Simulation summary

Q: What does SevenNet-l3i5 (machine-learned potential) give for YNiSiN (P4/nmm, #129) (remark: without LO-TO splitting)?
A: The top optical phonon is 714 cm⁻¹.

Task: estimate the MACE-MPA-0 (machine-learned potential) result for SrPdAg4 (F-43m, #216) (remark: without LO-TO splitting).
Answer: top optical phonon 196 cm⁻¹